Computed values

[rev-vdW-DF2] Ir–F bond scission in IrF* to give Ir* and F* on C-modified Ir(111) (3.9 C adatoms per nm²), 1.03 nm² surface supercell (remark: the saddle has no imaginary mode on a rigid slab; the layer rearranges into a higher form than its reference, and a lower one may exist; the search may have missed a lower arrangement of the layer): breaking Ir-F bond distance at the TS = 3.26 angstrom, total net Bader charge of the adsorbed species in the TS geometry = -0.38 e, ZPE correction to Ea,fwd = -0.01 eV